compound, space group, functional, result
CaW2Si2C, "P4/mmm, tetragonal", r2SCAN, CIE 1976 lightness 78; CIELAB red-green coordinate a* -4; CIE b* 6; CIELAB chroma C* 7
K9Y3Si12O32F2, P-1, r2SCAN, nearest-neighbour bond length d(Si–O) 1.58 Å; nearest-neighbour bond length d(Y–O) 2.22 Å; nearest-neighbour bond length d(K–F) 2.57 Å; nearest-neighbour bond length d(K–O) 2.76 Å
MgAgBi, R3m, r2SCAN+rVV10, plasma frequency ωp 3.51 eV; rms electron group velocity at EF 7.33 ×10⁵ m/s; resistivity–mean free path product (ρλ) 31.2 ×10⁻¹⁶ Ω m²; plasma frequency along the direction where it is lowest 3.27 eV; Drude plasma energy (maximum over directions) 3.94 eV; product of resistivity and electron mean free path along the most favourable axis 27.0 ×10⁻¹⁶ Ω m²
CaAuZn3, "Cmcm, orthorhombic", r2SCAN, average Bader charge of Ca 1.44 e; average Bader charge of Au -1.25 e; average Bader charge of Zn -0.06 e
RaCdOSe, "P6_3mc, hexagonal", r2SCAN+rVV10, mean Bader basin volume V_Bader of Ra 30.8 Å^3; mean Bader basin volume V_Bader of Cd 21.4 Å^3; mean Bader basin volume V_Bader of O 18.4 Å^3; mean Bader basin volume V_Bader of Se 34.7 Å^3
CaRuIrGa2, "P4/nmm, tetragonal", r2SCAN, "ε′(633 nm) -9.3; optical dielectric constant (imaginary part, 633 nm) 21"
Ag2Au7Zn2, "P-1, triclinic", r2SCAN, Fermi-level density of states 0.26 per eV per atom
Th6Mg23, "Fm-3m, cubic", r2SCAN, thorium 6d density of states at the Fermi energy per eV per thorium atom 1.59; thorium 5f density of states at the Fermi energy per eV per thorium atom 0.37